Simulation summary

Task: estimate the DFT-r2SCAN result for YbPtSb (F-43m).
Answer: mean atomic volume 23.7 Å3/atom

Task: estimate the DFT-r2SCAN result for the (100) surface of ZrTiSn (P4/nmm) (9.9 Å film).
Answer: surface formation energy 1.94 J m⁻²

Q: What does HISS give for a (110) slab of NbRhAl2 (~8 Å thick, indexed on the ordered crystal's axes, outermost Al replaced by Co) (remark: doubtful: the result may owe much to the strain of another method's geometry)?
A: The E_vac − E_F is 3.95 eV.

Q: What does DFT-HSE06 give for Sn5O6 (#14)?
A: The computed largest energy gap near the Fermi level is 2.118 eV and the computed energy of the lowest unoccupied state relative to the highest occupied state is 2.118 eV.